Simulation summary

Compound & Space group & Case & Functional & Density of states within about 0.2 eV of the Fermi level [states/eV per atom] & Uniaxial stress, positive in tension [GPa] \\
\hline
Te3 Ti1 & P2$_{1}$/m & +3% [100] uniaxial strain & rev-vdW-DF2 & 0.408 & 2.444 \\